tetragonal InGaP₂(001) [zincblende (100)] covered by cubic CuBr(100), coincidence cell 4; r2SCAN+rVV10 (remark: not checked against measurements); valence band discontinuity ΔEv (positive if higher in CuBr) 0.99 eV; conduction band discontinuity ΔEc (positive if higher in CuBr) 0.47 eV
KTaO3/Sr0.5Ca0.5SnO3 on Sr0.5Ca0.5SnO3(001); a dielectric-dependent hybrid+SOC; valence band discontinuity ΔEv (positive if higher in KTaO₃) 0.514 eV; computed bandgap of KTaO₃ 3.747 eV; computed bandgap of Sr₀.₅Ca₀.₅SnO₃ 4.622 eV
cubic Si(100)/orthorhombic BiInO₃(110); r2SCAN+rVV10; work of separation per unit area 1.51 J/m2; shortest interatomic distance across the interface 1.61 Å; interface dipole barrier 0.65 eV
tetragonal Hf₂Ge(211)/cubic CaO(100); r2SCAN+rVV10 (remark: this method failed a lab check: work of separation); work of separation per unit area 1.02 J/m2